First-principles data

PET-OMat-S (machine-learned potential) gives indium gallium aluminum arsenide (InGaAlAs$_3$) in Imm2 (uniaxially strained by -1.5% along [010]) an energy relative to the unstrained cell of 1.611 meV/atom and a uniaxial stress, positive in tension of -1.330 GPa.

PBEsol gives TaZr$_2$C$_2$N in P3m1 a density of states within about 0.2 eV of the Fermi level of 0.302 states/eV per atom, a Drude plasma energy (mean over directions) of 5.406 eV, a Drude plasma energy (in the basal plane) of 5.597 eV, a Drude plasma energy (along c) of 5.002 eV, a resistivity times mean free path, ρλ (mean over directions) of 11.40 10⁻¹⁶ Ω m² and a resistivity times mean free path, ρλ (in the basal plane) of 10.65 10⁻¹⁶ Ω m².

r2SCAN predicts that titanium vanadium carbide (Ti$_5$VC$_6$) in C2/m has a density of states within about 0.4 eV of the Fermi level of 0.229 states/eV per atom.

PBEsol gives intermetallic MnFe$_2$Co in Cmmm ((100) in-plane biaxial strain of +4.5%) a net moment of 1.9 μB per atom.

PBEsol predicts that Li4Fe3CoO8 in R-3m has a lattice constant a of 5.768 Å, a lattice constant c of 14.40 Å and a density of 4.590 g/cm³.

SevenNet-l3i5 (machine-learned potential) gives CaCdF4 in Cmmm a bulk modulus of 70 GPa.

vdW-DF-C09 predicts that B$_2$NAs in P$\bar{6}$m2 (constrained to the B$_2$NP lattice) (remark: without LO-TO splitting) has a top optical phonon of 1355 cm⁻¹.

AM05 gives intermetallic AgCu$_{11}$Al$_4$ in P$\bar{4}$m2 (remark: doubtful: it includes the strain energy of another functional's geometry) an energy of formation of -0.2 eV per atom.